Calculated properties

formula & symmetry & system & theory & remark & quadrupole coupling eQVzz/h of ¹⁴N [MHz] & net spin on the atom (in its Voronoi cell) [electrons] \\
\hline
aluminum nitride & - & Be incorporated on the Al sublattice adjacent to Si incorporated on the Al sublattice (BeAl–SiAl), charge +1, spin 1/2, about Cs symmetry, nucleus: N with 3 Al at 1.89 Å, with the most spin & r2SCAN on HSE06 geometries & - & 5.51 & 0.732 \\
boron nitride & F-43m, #216 & O incorporated on the N sublattice adjacent to a B monovacancy (ON–VB), charge +1, spin 3/2, about C3v symmetry, nucleus: N with 4 B at 1.57 Å, 2.41 Å from the atom with the most spin, mean of 3 alike & r2SCAN on HSE06 geometries & a state with opposed spins is lower; not HSE06's ground state & 0.40 & 0.061 \\